Computed values

According to ωB97M-V/SMD//B3LYP-D4 with no outer waters, the aqueous conversion of [Ge(H2PO4)2(OH)2(H2O)] (trigonal bipyramidal, singlet, ligand bound by 2 phosphoryl O, protonated at phosphoryl O ×4) to [Ge(H2PO4)2(OH)2] (tetrahedral, singlet, ligand bound by 2 phosphoryl O, protonated at phosphoryl O ×4) (balanced by liquid water; ligand, in any protonation state: phosphate) (remark: not checked against measurements) has a standard ΔG at 25 °C of -6.3 kJ mol⁻¹.
According to PBE0-D3(BJ)/SMD//B3LYP-D4 with no outer waters, the aqueous conversion of [Ce(SO4)(H2O)7]⁺ (dodecahedral, doublet, ligand bound by 1 sulfuryl O) to [Ce(SO4)(H2O)8]⁺ (tricapped trigonal prismatic, doublet, ligand bound by 1 sulfuryl O) (balanced by liquid water; ligand, in any protonation state: sulfate) (remark: not checked against measurements) has a standard ΔG at 25 °C of 9.4 kJ mol⁻¹.
According to PBE0-D3(BJ)/SMD//B3LYP-D4 with no outer waters, the aqueous conversion of [Hf(OH)3(H2O)4]⁺ (pentagonal bipyramidal, singlet) to [Hf(OH)3(H2O)3]⁺ (octahedral, singlet) (reaction balanced with liquid water) (remark: not checked against measurements) has a standard ΔG at 25 °C of -24.8 kJ mol⁻¹.
According to ωB97M-V/SMD//B3LYP-D4 with no outer waters, the conversion of singlet distorted octahedral [TiCl(OH)₃(H₂O)₂] to singlet trigonal bipyramidal [TiCl(OH)₃(H₂O)] in aqueous solution (reaction balanced with liquid water) (remark: not checked against measurements) has a standard ΔG at 25 °C of 4.9 kJ mol⁻¹.
According to LC-ωPBE-D3(BJ)/SMD//B3LYP-D4 with no outer waters, the aqueous conversion of [CuF(H2O)5]⁺ (octahedral, doublet) to [CuF(H2O)3]⁺ (square planar, doublet) (reaction balanced with liquid water) (remark: not checked against measurements) has a standard ΔG at 25 °C of 1.8 kJ mol⁻¹.
According to r2SCAN-D4/SMD//B3LYP-D4 with no outer waters, the aqueous conversion of [Cd(NO3)(OH)(H2O)4] (distorted octahedral, singlet, ligand bound by 1 O) to [Cd(NO3)(OH)(H2O)2] (trigonal bipyramidal, singlet, ligand bound by 2 O) (balanced by liquid water; ligand, in any protonation state: nitrate) (remark: not checked against measurements) has a standard ΔG at 25 °C of -5.4 kJ mol⁻¹.
At the PBE0-D3(BJ)/SMD//B3LYP-D4 with no outer waters level, the aqueous conversion of [Zn(HO2)(OH)(H2O)3] (distorted trigonal bipyramidal, singlet, ligand bound by 1 O, protonated at O) to [Zn(HO2)(OH)(H2O)2] (tetrahedral, singlet, ligand bound by 1 O, protonated at O) (balanced by liquid water; ligand, in any protonation state: peroxide) (remark: not checked against measurements) shows a standard ΔG at 25 °C of -7.7 kJ mol⁻¹.
According to LC-ωPBE-D3(BJ)/SMD//B3LYP-D4 with no outer waters, the aqueous conversion of [Ru(C6H4O2)(H2O)4] (octahedral, singlet, ligand bound by 2 phenolic O) to [Ru(C6H5O2)(OH)(H2O)4] (octahedral, singlet, ligand bound by 1 phenolic O, protonated at phenolic O) (balanced by liquid water; ligand, in any protonation state: catecholate) (remark: not checked against measurements) has a standard ΔG at 25 °C of 32.9 kJ mol⁻¹.
According to PBE0-D3(BJ)/SMD//B3LYP-D4 with no outer waters, the aqueous conversion of [Zn(NH3)3(H2O)3]²⁺ (distorted octahedral, singlet) to [Zn(NH3)3(H2O)]²⁺ (tetrahedral, singlet) (reaction balanced with liquid water) (remark: not checked against measurements) has a standard ΔG at 25 °C of -26.1 kJ mol⁻¹.
According to LC-ωPBE-D3(BJ)/SMD//B3LYP-D4 with no outer waters, the aqueous conversion of [Sr(NH3)(OH)(H2O)5]⁺ (pentagonal bipyramidal, singlet) to [Sr(NH3)(OH)(H2O)6]⁺ (dodecahedral, singlet) (reaction balanced with liquid water) (remark: not checked against measurements) has a standard ΔG at 25 °C of 3.1 kJ mol⁻¹.
According to r2SCAN-D4/SMD//B3LYP-D4 with no outer waters, the aqueous conversion of [MoO2(C2HO4)2(H2O)2] (distorted octahedral, singlet, ligand bound by 2 carboxyl O, protonated at carboxyl O ×2) to [MoO2(C2HO4)2] (octahedral, singlet, ligand bound by 4 carboxyl O, protonated at carboxyl O ×2) (balanced by liquid water; ligand, in any protonation state: oxalate) (remark: not checked against measurements) has a standard ΔG at 25 °C of -26.8 kJ mol⁻¹.
According to ωB97M-V/SMD//B3LYP-D4 with no outer waters, the aqueous conversion of [La(C2H6O7P2)(H2O)6]⁺ (square antiprismatic, singlet, ligand bound by 2 phosphoryl O, protonated at alcohol O and phosphoryl O ×2) to [La(C2H6O7P2)(H2O)6]⁺ (dodecahedral, singlet, ligand bound by 2 phosphoryl O, protonated at alcohol O and phosphoryl O ×2) (ligand, in any protonation state: 1-hydroxyethane-1,1-diphosphonate) (remark: not checked against measurements) has a standard ΔG at 25 °C of 1.7 kJ mol⁻¹.
At the ωB97M-V/SMD//B3LYP-D4 with 12 explicit outer waters and a learned potential's vibrations level, the aqueous conversion of [Ta(C4H5NO4)(OH)3] (octahedral, singlet, ligand bound by 1 amine N and 2 carboxyl O) to [Ta(C4H5NO4)(OH)3(H2O)] (pentagonal bipyramidal, singlet, ligand bound by 1 amine N and 2 carboxyl O) (balanced by liquid water; ligand, in any protonation state: iminodiacetate) (remark: not checked against measurements; unsure by about 10 kJ/mol) shows a standard ΔG at 25 °C of 9.0 kJ mol⁻¹.
At the ωB97M-V/SMD//B3LYP-D4 with no outer waters level, the aqueous conversion of [Sc(OH)(H2O)5]²⁺ (octahedral, singlet) to [Sc(OH)(H2O)6]²⁺ (pentagonal bipyramidal, singlet) (reaction balanced with liquid water) (remark: not checked against measurements) shows a standard ΔG at 25 °C of 7.0 kJ mol⁻¹.
According to PBE0-D3(BJ)/SMD//B3LYP-D4 with no outer waters, the aqueous conversion of [Mn(NO3)(H2O)5]⁺ (octahedral, sextet, ligand bound by 1 O) to [Mn(NO3)(H2O)4]⁺ (octahedral, sextet, ligand bound by 2 O) (balanced by liquid water; ligand, in any protonation state: nitrate) (remark: not checked against measurements) has a standard ΔG at 25 °C of -0.5 kJ mol⁻¹.
At the LC-ωPBE-D3(BJ)/SMD//B3LYP-D4 with no outer waters level, the aqueous conversion of [Mn(OH)2(H2O)4]⁺ (octahedral, quintet) to [Mn(OH)2(H2O)3]⁺ (square pyramidal, quintet) (reaction balanced with liquid water) (remark: not checked against measurements) shows a standard ΔG at 25 °C of -0.7 kJ mol⁻¹.